{"compound": "a-SiO2 with 4.1 surface OH sites per nm²", "system": "band of the Si-O stretch of OH bonded to Si (the higher in wavenumber of 2 such; one mode per cell) at the reacting site after the step O-H* + O-Hf(OH)3* → (O)2Hf(OH)2* + H2O (earlier: HfCl4 binds at O-H and loses Cl as HCl, then H2O replaces the grafted group's Cl with OH, releasing HCl (three times)), 1.5 nm² cell", "method": "DFT (PBEsol)", "remark": "not checked against measurements; one small patch, and a learned potential made the glass; the product may have lower forms; rough, from few k-points", "integrated IR absorption intensity per cell, summed over both in-plane polarisations [km/mol]": 81}
{"compound": "bare Ru(0001)", "system": "band of the symmetric Ru-C stretch of CH3 bonded to three Ru (2 modes per cell) at the reacting site before the step AlMe2* → AlMe* + Me* (earlier: AlMe3 monomer dissociates at its bond to Me), 1.0 nm² cell", "method": "r2SCAN+rVV10", "remark": "not checked against measurements; one Me had left the Al atom beforehand, which the equation doesn't show; other bonds also changed, which the equation doesn't show", "integrated IR absorption intensity per cell, polarised along the surface normal [km/mol]": 0.5}
{"compound": "Si(111) with a full monolayer of OH groups in on-top sites", "system": "band of the O-H stretch of hydrogen-bonded OH bonded to Si (2 modes per cell) at the reacting site after the step O-H* + MoO2Cl2 → O-MoO2Cl* + HCl, 1.2 nm² cell", "method": "DFT (PBEsol)", "remark": "not checked against measurements; an idealized termination; the product may have lower forms", "integrated IR absorption intensity per cell, polarised along the surface normal [km/mol]": 78}
{"compound": "Ir(111) with no preadsorbed species", "system": "band of the rock of CH3 bonded to O (2 modes per cell) at the reacting site before the step OMe* + H* → MeOH (earlier: MeOH dissociates at a bond to H), 1.0 nm² cell", "method": "r2SCAN+rVV10", "remark": "not checked against measurements", "integrated IR absorption intensity per cell, polarised along the surface normal [km/mol]": 7.5}
{"compound": "β-Si3N4(0001) with 6.0 NH2/nm² and 6.0 NH/nm²", "system": "band of the antisymmetric C-H stretch of CH3 bonded to C (2 modes per cell) at the reacting site after the step N-H* + Ru(EtCp)(dmpd) → N-Ru(EtCp)* + Hdmpd (dmpd = 2,4-dimethylpentadienyl), 1.5 nm² cell", "method": "DFT (PBEsol)", "remark": "not checked against measurements; the product may have lower forms", "integrated IR absorption intensity per cell, polarised along the surface normal [km/mol]": 7.8}